HSE gives interstitial H near the HfO$_2$/In-terminated InAs(001) interface (2.1 Å into the InAs from interface 1, the upper cation-terminated (001) face of InAs against HfO2, bonded to 1 As at charge +1, bonded to 1 In at charge -1) (remark: one site in one model; one charge is only metastable; this method missed its lab check) an energy of the +1/0 transition level relative to the valence-band edge of InAs of 1.19 eV, a thermodynamic transition level (+1/0), energy below the conduction band edge of InAs of -0.94 eV, a (+1/0) charge transition level above the a-HfO$_2$ VBM of 3.67 eV, a depth of the (+1/0) defect level below the conduction band edge of amorphous HfO$_2$ of 1.88 eV, an energy of the +1/-1 transition level relative to the valence-band edge of InAs of 1.03 eV and a thermodynamic transition level (+1/-1), energy below the conduction band edge of InAs of -0.78 eV.